Simulation summary

Crystal	Symmetry	Case	Functional	Result
AlN	F-43m	-	RPA on RPBE's orbitals, for r2SCAN's lowest face	γ_RPA 2.51 J/m^2
PtSnGe	F4̄3m, cubic	-	r2SCAN	magnetic moment 0.00 Bohr magnetons per atom
ScNi₄In(111)	F4̄3m, cubic	non-spin-polarized	r2SCAN	surface energy γ 1.87 J/m^2
Au₄AlO₂	R3̄m, rhombohedral	-	r2SCAN	K_0 172 GPa
Zn2AlSiPSe4	C2221	-	r2SCAN	formation energy per atom -0.73 eV atom⁻¹
CaIrGe₃(110)	Pm3̄n, cubic	-	r2SCAN	surface energy γ 1.05 J/m^2
Mg₄Al₆O₁₂Se	I4̄3m, cubic	-	r2SCAN	K_0 107 GPa
Cs2BiInS4	P2/c	(011) surface	r2SCAN+rVV10	surface energy γ 0.32 J/m^2
Li₃Ag₂AuGa₄Al₂O₁₂	C2/m, monoclinic	-	r2SCAN	calculated band-gap energy 2.15 eV
RbSnSb	P6₃mc, hexagonal	-	r2SCAN	high-frequency dielectric constant ε_∞ (r2SCAN) 9.75
Zr₃Ta₈C₇	C2/m, monoclinic	-	r2SCAN	V/N 13.7 Å3/atom
NiGeSb2	P21/c	-	r2SCAN	D_calc 7.16 g cm⁻³; cohesive energy per atom 3.50 eV atom⁻¹; DOS(E_F) 0.074 per eV per atom